At the transition-state theory on r²SCAN+rVV10 level, the reaction O-AlMeCl* + H2O2 → O-AlCl(OOH)* + CH4 (co-reactant's ligand exchange; following O-H* + AlMe2Cl → O-AlMeCl* + CH4; the grafted Al is bonded to one O and one OH of the surface) on α-cristobalite SiO2(101) with 4.9 single silanols per nm² (1.63 nm² cell) (remark: this method missed its lab check on barriers) shows a log10 of the barrier-crossing rate in s⁻¹ per vacant site from the gas phase at 200 °C and 1 Torr of 0.2, a log10 of the barrier-crossing rate in s⁻¹ per vacant site from the gas phase at 300 °C and 1 Torr of 0.3, a log10 of the barrier-crossing rate in s⁻¹ per vacant site from the gas phase at 400 °C and 1 Torr of 0.3, a log10 of the rate constant (s⁻¹) for reaction from the adsorbed state at 100 °C of -0.4, a log10 of the rate constant (s⁻¹) for reaction from the adsorbed state at 200 °C of 2.2 and a log10 of the rate constant (s⁻¹) for reaction from the adsorbed state at 300 °C of 4.0.
At the r²SCAN level, an O atom (bonded to 2 In and 1 Zn; to 1 In, 1 Ga and 1 Zn without the defect; 2.52 Å from the defect) at an O vacancy with one H 2.7 Å away (charge -1; as H on metal; the missing O was bonded to 1 In, 1 Ga and 1 Zn; the metals nearest to the vacant site are Zn at 1.8 Å, In at 1.8 Å, In at 2.8 Å, In at 2.9 Å and Ga at 3.1 Å) in amorphous multicomponent oxide with In, Ga and Zn cations in a mole ratio of 4:2:3 (remark: such values missed their lab check; a learned potential made the glass; metals trap two of the electrons, and in HSE06 such forms are almost never as stable as charge +1) shows a ¹⁷O quadrupole coupling constant (C_Q) of 1.79 MHz and an asymmetry parameter η of the electric field gradient tensor of 0.21.
According to HSE06-D3(BJ)//r²SCAN+rVV10, the reaction Zr(Me2amd)* + F* + H(Me2amd)(g) → Zr(Me2amd)2* + HF(g) (Me2amd = N,N'-dimethylacetamidinate) at a top Zr atom (originally bonded to 6 F; already out on the surface, 6.4 Å from its lattice site) on fluorinated m-ZrO₂(1̄11), F areal density 18.0 × 10¹⁴ cm⁻² (in a rebuilt form of the surface, 1.33 nm² cell) (remark: not checked against measurements; includes a rearrangement of the surface; the last uptake includes an O atom's return to its site; the surface has many rebuilt forms, and lower ones may exist; the surface is metastable, as it has a lower form) has an energy of reaction for ligand uptake of -0.56 eV.
At the r²SCAN level, a Zn atom (neighbours O at 1.94, 1.98 and 2.03 Å; H at 1.64 Å; nearest metal Zn at 2.87 Å; 1.64 Å from the defect) at an O vacancy holding one H (charge +1; as H on metal; the missing O was bonded to 1 In and 2 Zn; nearest metals Zn at 1.9 Å, Zn at 2.0 Å, In at 2.3 Å, Zn at 2.8 Å and Zn at 3.1 Å) in amorphous multicomponent oxide with In, Ga and Zn cations in a mole ratio of 5:1:6 (remark: such values missed their lab check; a learned potential made the glass; includes a lasting rearrangement of the glass) shows a zinc-67 quadrupolar coupling C_Q of 10.3 MHz and an asymmetry parameter η of the electric field gradient tensor of 0.86.
According to HSE06, a vacancy–Si defect pair (VN–SiB) in cubic BN (charge +1, spin 1/2, about Cs symmetry, nucleus: B with 4 N at 1.56 to 1.57 Å, 2.49 Å from the atom with the most spin, mean of 2 alike) has a boron-11 quadrupole coupling constant (QCC) of 0.24 MHz, a η_Q of 0.35, a spin density integrated over the atom's Voronoi cell of 0.010 electrons, an integrated s spin density inside the atomic PAW sphere of 0.002 electrons and a PAW-sphere p spin population of the atom of 0.006 electrons.
At the HSE06 level, the •Si≡O3 defect near the interface of SiO₂ on Si-strained Si₀.₇₅Ge₀.₂₅(110) (4.3 Å into the amorphous SiO2 from interface 2, total charge 0, reaction: Si• + H2O → Si-OH + H) (remark: one path at one site in one model; an end point may not be fully relaxed; r2SCAN's zero-point terms may not suit the hybrids; not checked against measurements) shows a ΔE_TS vs. DB⁰ + H₂O(g) of 0.33 eV.
At the r²SCAN+rVV10 level, an IrAl/ZrO₂/IrAl capacitor (polar Pca2_1 (001) film, (110) electrodes, short-circuited) (8 cation planes thick, CsCl-type IrAl strained to fit the film, abrupt single-domain model, polarization counted from cubic fluorite, polarized from bottom to top, with one O moved from the film's outermost layer into the electrode at the bottom interface, one per 80 Å², neutral cell, planes counted from the interface that the polarization points away from) (remark: not checked against measurements; an electrode reconstructed) shows a mean Bader charge per cation in cation plane 7 of 2.67 e and a mean Bader charge per cation in cation plane 8 of 2.44 e.
At the RPBE//rev-vdW-DF2 level, Mo(C₆H₆)₂* → Mo(cyclo[CCHCHCHCHCH])(C₆H₆)* + H* on Mo(321) with 6.6 CO per nm² already adsorbed (1.67 nm² cell) (remark: it binds differently on the clean surface) shows a transition-state energy relative to that on the clean surface, both referenced to the gas phase of 2.90 eV.